Calculated properties

the reaction Al(C2H5)3* → Al(C2H5)2* + C2H5* on Al/Rh-terminated RhAl(110) precovered with 4.0 C2H5 per nm², 1.01 nm² cell; r2SCAN+rVV10//rev-vdW-DF2 (remark: the same calculation in rev-vdW-DF2 missed its lab check on clean surfaces' barriers; the barrier may be too high, as the path starts above the reactants' lowest state; the layer rearranges into a higher form than its reference, and a lower one may exist; the saddle is mainly another motion than the bond's breaking); energy of the activated complex relative to the reactant in the gas phase -0.76 eV; transition-state destabilisation relative to the clean surface, both energies referenced to the gas (positive = less stable) 1.08 eV
amorphous InGaZnO_x (In/Ga/Zn molar ratio 2/3/1), O atom (neighbours Ga at 1.82 Å (which has 4 O), In at 2.10 Å (6 O), In at 2.17 Å (3 O); 2.78 Å from the defect) at an O vacancy with one H 3.0 Å away (charge 0; as H on metal; the missing O was bonded to 2 Ga and 1 Zn; the metals nearest to the vacant site are Zn at 2.1 Å, In at 2.1 Å, In at 2.5 Å, Ga at 3.2 Å and Ga at 3.6 Å); DFT (r2SCAN) (remark: not checked against measurements; a learned potential made the glass; this form is never the stable one in HSE06); isotropic ¹⁷O hyperfine constant a$_{iso}$ -65.8 MHz; principal ¹⁷O HFCC (smallest in magnitude) -55.8 MHz; intermediate-magnitude principal value of the ¹⁷O hyperfine tensor -55.9 MHz; principal ¹⁷O hyperfine coupling constant of largest magnitude -85.5 MHz
bare (10$\bar{1}$0) face of AlN, surface N atom (bonded to 3 Al, and to Cl of the adsorbate; level with the adsorbate-free surface's top heavy atom) beside reacted Cl2 (split into Cl (on Al) and Cl (on N)), surface coverage 1.08 nm⁻²; PBEsol ΔSCF on r2SCAN+rVV10 geometries (remark: its lab check passed, but had no case like this; other products may be lower; less sure, as electrons probably drifted into a level that the hole pulls down); N 1s BE (vs. E$_{vac}$ of the adsorbate-free surface, one-point calibration to experiment) 403.52 eV; N 1s relative binding energy (substrate line set to zero) 2.16 eV
β-Si$_3$N$_4$(0001) with surface densities of 6.0 OH/nm² and 6.0 NH/nm², etch step (*N)2(*NH)SiF + HF(g) + NH3(g) → (*N)2SiF2···*NH2 + NH3(g) (HF adding across the Si-N back bond (to *NH), with NH3 as the proton's relay), cell area 1.50 nm²; r2SCAN+rVV10 (remark: a proton is already shared or passed in the adsorbed state; the surface is metastable, as it has a lower form); zero-point contribution to E$_{coads}$ of both molecules before reaction 0.18 eV
H-passivated Si(110) (initially one H per top-layer Si) with HCl added at a coverage of 4.8 nm⁻², recoil ejection of Cl from the surface, 1.25 nm² slab at 0 K, outermost Cl launched along the outward normal, 1 bond to substrate Si; RPBE on r2SCAN geometries (remark: the same calculation in r2SCAN missed its lab check on differences between elements' cohesive energies); ΔE for removal of neutral Cl to infinity (all atoms frozen) 4.22 eV
Al$_3$Ru$_2$ in I4/mmm, titanium incorporated on the ruthenium sublattice (TiRu), chemical potentials bounded by the elemental phases or spontaneous vacancy formation, competing compounds not considered; PBEsol on r2SCAN geometries (remark: not checked against measurements); Ti impurity formation energy in the Ru-rich limit, referenced to bulk Ti 0.87 eV; Ti impurity formation energy in the Al-rich limit, referenced to bulk Ti -0.80 eV
amorphous In-Ga oxide (In:Ga = 1:5), O atom (bonded to 3 Ga; 2.83 Å from the defect) at an O vacancy holding two H (charge +2; as one H on metal and a hydroxyl; the missing O was bonded to 3 Ga; nearest metals Ga at 1.9 Å, Ga at 1.9 Å, Ga at 3.1 Å, Ga at 3.8 Å and Ga at 3.9 Å); DFT (r2SCAN) (remark: not checked against measurements; a learned potential made the glass; without the cell's charged background, about 0.2 eV higher per unit of positive charge; with the core hole its sign may differ); O 1s XPS binding energy shift (initial-state approximation) referenced to the mean of all O sites in the defect-free film 0.00 eV; O 1s BE shift (initial state only, same atom, defective minus pristine) 0.13 eV
TS of the ligand exchange PtF$_6$(g) + In(CH$_3$)$_3$(g) → Pt(CH$_3$)F$_5$(g) + In(CH$_3$)$_2$F(g), on the triplet potential energy surface, elementary step 2 of 2; ωB97X-D3(BJ); Pt–F separation for the bond that undergoes scission in the reaction 2.34 Å; Mayer bond order (MBO) of the Pt–F bond cleaved during the reaction 0.19; In–C separation for the bond that undergoes scission in the reaction 4.63 Å; Mayer bond order (MBO) of the In–C bond cleaved during the reaction 0.00; d(Pt–C) for the bond formed by the reaction 2.93 Å; bond order (Mayer) of the Pt–C bond formed on going from reactants to products 0.27
SiHI2 adsorbed on Si-terminated MnP-type RhSi(011) (axes b < a < c) precovered with 8.8 Cl per nm², 1.58 nm² cell; RPBE//rev-vdW-DF2 (remark: the same calculation in rev-vdW-DF2 missed its lab check on clean surfaces); energy of formation from HI(g), SiH$_4$(g) and H$_2$(g) -0.41 eV
clean (111) surface of copper, C atom (bonded to 2 H and C, and to 3 Cu of the surface) of intact adsorbed C2H5, surface coverage 1.14 nm⁻²; PBEsol ΔSCF on r2SCAN+rVV10 geometries (remark: not checked against measurements); XPS chemical shift of C 1s vs. C bonded to 4 H in CH$_4$(g) (adsorbate-free surface work function added) -2.07 eV
baddeleyite-type hafnium(IV) oxide, calcium–vacancy complex (CaHf–VO), charge +1, spin 1/2, on the O site with 3 Hf at a mean 2.08 Å, about C1 symmetry, nucleus: O with 2 Hf at 2.12 to 2.23 Å and 1 Ca at 2.26 Å, with the most spin; hybrid DFT (HSE06) (remark: this charge is never the stable one); ¹⁷O HFC principal value A$_{ii}$ (lowest in magnitude) 77.0 MHz; intermediate-magnitude principal value of the ¹⁷O hyperfine tensor 78.4 MHz; ¹⁷O principal hyperfine coupling constant (largest in magnitude) -290 MHz; core correction A$_{1c}$ to the ¹⁷O Fermi-contact hyperfine coupling 104 MHz
free-standing wurtzite (P6_3mc) AlN(0001) slab with 7 cation layers, 2×2 lateral cell, 3 adsorbed OH⁻ on the positive polar face and 3 H⁺ on the negative one, 1 Ga on Al sites per 33 Å² in the first cation layer of the negative face; PBEsol on r2SCAN+rVV10 geometries (remark: not checked against measurements); solution energy (taking up wurtzite GaN and giving off wurtzite AlN) -0.050 eV per Ga
Ir(CH$_2$CHCH)(ads) on (Al,Ir)-terminated IrAl(110) with Al(CH$_3$)(ads) already present at 5.9 nm⁻², A = 1.02 nm²; rev-vdW-DF2 (remark: the layer rearranges into a higher form than its reference, and a lower one may exist; an adsorbed state may be short-lived); smallest bond length between Ir of the adsorbate and Al of the surface 2.44 Å; shortest iridium-iridium bond from adsorbate to surface 2.82 Å; smallest bond length between C of the adsorbate and Ir of the surface 2.05 Å; longest intra-adsorbate Ir-C bond length 2.21 Å; longest intra-adsorbate C-H bond length 1.10 Å; maximum C-C bond length within the adsorbate 1.44 Å
the gas-phase protolysis Al(C2H5)I2 + HI → AlI3 + C2H6; transition-state theory with Eckart tunneling on PBE0-D3(BJ)//ωB97X-D3(BJ) (remark: the same calculation in ωB97M-V missed its lab check on rates); base-10 logarithm of the limiting high-pressure rate constant k$_∞$ in cm³ molecule⁻¹ s⁻¹ at 100 °C -14.3; base-10 logarithm of the limiting high-pressure rate constant k$_∞$ in cm³ molecule⁻¹ s⁻¹ at 200 °C -14.2; base-10 logarithm of the limiting high-pressure rate constant k$_∞$ in cm³ molecule⁻¹ s⁻¹ at 300 °C -14.1; base-10 logarithm of the limiting high-pressure rate constant k$_∞$ in cm³ molecule⁻¹ s⁻¹ at 400 °C -14.1
SiH$_2$I$_2$* → SiH$_2$I* + I* over Si-terminated NiSi$_2$(111) in the presence of 1.7 PF$_3$ per nm², A = 1.15 nm²; r2SCAN+rVV10//rev-vdW-DF2 (remark: not checked against measurements; an adsorbed state may be short-lived); ΔE of reaction with adsorbates at infinite separation -1.39 eV
amorphous In-Ga-Zn oxide (In:Ga:Zn = 2:1:3), In atom (with a share of the trapped electrons; neighbours O at 2.17, 2.21 and 2.23 Å; nearest metal Zn at 2.85 Å; 1.56 Å from the defect) at an O vacancy holding one H (charge -1; as H on metal; the missing O was bonded to 1 In and 3 Zn; nearest metals In at 1.6 Å, Zn at 2.0 Å, Zn at 2.0 Å, Zn at 2.2 Å and Zn at 3.1 Å); DFT (r2SCAN) (remark: not checked against measurements; a learned potential made the glass; it may ionize in a larger cell; metals trap two of the electrons, and in HSE06 such forms are almost never as stable as charge +1; without the cell's charged background, about 0.2 eV higher per unit of positive charge; with the core hole its sign may differ); In 1s XPS binding energy shift (initial-state approximation) referenced to the mean of all In sites in the defect-free film 0.43 eV; In 1s BE shift (initial state only, same atom, defective minus pristine) 0.34 eV
amorphous oxide of In and Ga in the atomic ratio 1:2, Ga atom (bonded to 4 O; 3.60 Å from the defect) at interstitial H (charge -1; as H on metal; nearest metals Ga at 1.8 Å, In at 2.0 Å, In at 2.1 Å, Ga at 3.0 Å and Ga at 3.6 Å); DFT (r2SCAN) (remark: such values missed their lab check; a learned potential made the glass; usually not the lowest form at this charge); C_Q(⁷¹Ga) -17.0 MHz; electric field gradient asymmetry parameter 0.24
carborundum in F$\bar{4}$3m, He interstitial at the Si-core Lomer dislocation, Burgers vector 1/2⟨110⟩, line along ⟨110⟩, glide plane (001), core structure: 5/7 ring, one defect per 12.3 Å of line; HSE06 on r2SCAN geometries (remark: the same calculation in r2SCAN missed its lab check in Si; the crystal between the cell's cores is strongly sheared); segregation energy to the dislocation for charge state 0, sign chosen so that positive means attraction 1.47 eV
c-diindium trioxide, carbon incorporated on the oxygen sublattice (CO); DFT (r2SCAN) (remark: this charge state isn't settled); minimum C–O interatomic distance in charge state +6 1.26 Å; distance of the C atom from the lattice site, charge +6 2.25 Å
amorphous oxide of Ga and Zn in the atomic ratio 1:2, O atom (neighbours Ga at 1.86 Å (which has 4 O), Ga at 1.91 Å (5 O), Zn at 1.94 Å (4 O)), pristine structure from quench run 6, 1 eV line broadening, absolute energy scale set by the measured peak of ZnO; r2SCAN with half a core hole (remark: not checked against measurements; a learned potential made the glass); O K-edge XANES peak height (absolute cross section, peak 1 of 2) 1.06 Mb; absolute height of the 2nd of 2 peaks in the oxygen K-edge absorption spectrum 1.23 Mb
diamond (carbon), sulfur-vacancy complex (SC–VC), M$_{tot}$ = 0 μ_B at q = 0, M$_{tot}$ = 1 μ_B at q = -1; DD-r2SCAN; (0/-) level relative to the valence band maximum 3.75 eV; (0/-) level's depth below the conduction band minimum 1.84 eV
short-circuited ZrB$_2$(0001)/Hf$_{0.5}$Zr$_{0.5}$O$_2$(001)/ZrB$_2$(0001) capacitor with a polar Pca2_1 film and B-terminated electrodes, thickness = 8 cation planes, ordered alloy configuration, misfit strain applied to the AlB$_2$-type ZrB$_2$ electrodes, abrupt interfaces and a single domain assumed, polarization w.r.t. nonpolar cubic fluorite; TASK on r2SCAN+rVV10 geometries (remark: the same calculation in r2SCAN+rVV10 missed its lab check; includes any change in the interface's bonding); ΔΦ$_B$ for electrons (P away from electrode − P toward electrode) -0.86 eV
theta-aluminum(III) oxide in C2/m, gallium–hydrogen complex (Ga$_\text{Al}$–H$_\text{i}$), charge -1, C1 symmetry, local vibrational mode: the 2nd highest of 3; HSE06 at r2SCAN's lattice; ω$_{harm}$ 1792 cm⁻¹
bound product complex of Co(acac)2 reacting with SiH$_2$I$_2$ in the gas phase to Co(acac)I and SiH$_2$IOC(CH$_3$)(CHC(CH$_3$)(O)), quartet; acac: acetylacetonate; ωB97M-V//ωB97X-D3(BJ) (remark: not checked against measurements); 298 K enthalpy referenced to the isolated reactants -92.4 kJ mol⁻¹
Ta diffusion along the coincidence interface of Mo(001) with TiN(001), 8:9 surface unit cells, twist angle 45°, in-plane strain in TiN of -0.7% and -0.7%; RPBE (remark: the same calculation in r2SCAN missed its lab check; an idealized interface); ΔE for moving the solute from its most stable bulk Mo site to the segregation site (negative = downhill) -0.36 eV
adsorbate-free rutile GeO$_2$(110), etch step *GeF + HF(g) → *GeF-F + H (on 1 O) (HF splitting its H-F bond; once the site has reacted with 1 HF), in-plane cell area of 1.07 nm²; r2SCAN+rVV10 (remark: other bonds change too; sensitive to the slab's thickness; charges from the smooth valence density); QTAIM charge of the reacting Ge atom in the transition state 2.56 e; QTAIM charge of the reacting O atom in the transition state -1.24 e; QTAIM charge of the reacting F atom in the transition state -0.78 e; QTAIM charge of the reacting H atom in the transition state 0.74 e
reaction Hf(cyclo[CCHCHCHCH])CpCl* → Hf(cyclo[CCHCHCHCH])(Cp)* + Cl* on Hf/N-terminated HfN(100); optB88-vdW//rev-vdW-DF2 (remark: the same calculation in rev-vdW-DF2 missed its lab check); barrier height from the adsorbed reactant to the transition state 0.97 eV
monoclinic ZrO2 in P21/c, Sc on Zr's site next to Ta on Zr's site, charge 0, atom: Sc with 7 O at 2.06 to 2.39 Å, part of the defect; DFT (r2SCAN); QTAIM atomic charge of Sc in the ground state 2.12 e
indium monophosphide, carbon–tin complex (CP–SnIn), global-minimum configuration found for each charge state; DFT (r2SCAN); relaxation volume ΔV$_{rel}$ of the 0 charge state -22.8 Å^3; dE_f/dε for biaxial strain in the (001) plane, tension positive, q = 0 88 meV/%; strain derivative of the defect formation energy for uniaxial stress along [110] (tensile strain positive), charge state 0, minimum over defect orientations 42 meV/%; strain derivative of the defect formation energy for uniaxial stress along [110] (tensile strain positive), charge state 0, maximum over defect orientations 46 meV/%
amorphous Ga-Zn oxide (Ga:Zn = 5:1), Zn atom (bonded to 3 O; 3.90 Å from the defect) at an O vacancy (charge 0; the missing O was bonded to 3 Ga; nearest metals Ga at 1.4 Å, Ga at 1.6 Å, Ga at 2.6 Å, Ga at 3.3 Å and Ga at 3.3 Å); DFT (r2SCAN) (remark: not checked against measurements; a learned potential made the glass; includes a lasting rearrangement of the glass; with the core hole its sign may differ); Zn 1s XPS binding energy shift (initial-state approximation) referenced to the mean of all Zn sites in the defect-free film 0.12 eV; Zn 1s BE shift (initial state only, same atom, defective minus pristine) -0.09 eV
initially clean Ag(111) after adsorption of 4.6 O atoms per nm², cell area 0.86 nm²; rev-vdW-DF2//r2SCAN+rVV10 (remark: a rebuilt layer, which a real surface needn't reach; r2SCAN+rVV10 missed its lab check on level shifts); Φ 5.80 eV; Φ(modified) − Φ(unmodified) 1.06 eV
amorphous In-Zn oxide (In:Zn = 1:2), O atom (neighbours Zn at 1.92 Å (which has 4 O), Zn at 1.94 Å (4 O), In at 2.15 Å (6 O)), defect-free, quenched sample 7, 1 eV broadening, energy scale calibrated to ZnO's measured peak; r2SCAN with a full core hole (remark: not checked against measurements; a learned potential made the glass); O K-edge XANES peak height (absolute cross section, peak 1 of 3) 1.00 Mb; absolute height of the 2nd of 3 peaks in the oxygen K-edge absorption spectrum 0.69 Mb; peak absorption cross section σ$_{peak}$ at the oxygen K edge (3rd peak out of 3) 0.43 Mb